Ta2AlC in P63/mmc, Ni migration by the vacancy mechanism, on Al's site, paired with a vacancy of Al | r²SCAN | transition-state nickel magnetic moment 0 μB | saddle-point relaxation volume -0.3 Å^3 | shortest Ni–Al separation in the transition-state geometry 2.66 Å | shortest Ni–Ta separation in the transition-state geometry 2.75 Å